Calculated properties

Crystal & Space group & System & Functional & Remark & Result \\
\hline
BiNbO4 & C2/c & +1.5% biaxial strain in the (010) plane & SevenNet-l3i5 (machine-learned potential) & - & E_strain 4.171 meV per atom; ⟨σ∥⟩ (tension positive) 3.159 GPa \\
trigonal yttrium scandium sulfide (YSc2S3) & P-3m1, no. 164 & -1% uniaxial strain along [11-20] & MACE-MPA-0 (machine-learned potential) & - & E_strain 0.618 meV per atom; tension-positive uniaxial stress -1.063 GPa \\
tetragonal CI4 & I-42m, no. 121 & -1.6% uniaxial strain along [110] & r2SCAN+D3(BJ) & - & E_strain 0.426 meV per atom; tension-positive uniaxial stress -0.195 GPa \\
Au & - & +2.4% uniaxial strain along [110] & MS1 & doubtful: the k-mesh, or the interpolation on it, may be too coarse & E_strain -1.330 meV per atom; tension-positive uniaxial stress -0.423 GPa \\
tetragonal FePt2Ni intermetallic & P4/mmm, no. 123 & -0.75% biaxial strain in the (001) plane & PET-OMat-S (machine-learned potential) & - & E_strain 1.149 meV per atom; ⟨σ∥⟩ (tension positive) -1.679 GPa \\
Nb2WSi3C6 & P3m1 & +6.75% shear strain between [11-20] and [0001] & r²SCAN & - & E_strain 9.061 meV per atom; σ_shear 2.935 GPa \\
monoclinic Co2Pt5Ni3 intermetallic & C2/m, no. 12 & -0.8% biaxial strain in the (001) plane & PET-OMat-S (machine-learned potential) & - & E_strain 1.740 meV per atom; ⟨σ∥⟩ (tension positive) -2.608 GPa \\
monoclinic Ag5SbS4 & C2/m, no. 12 & -2% uniaxial strain along [100] & GGA-PBEsol & - & E_strain 1.848 meV per atom; tension-positive uniaxial stress -1.462 GPa \\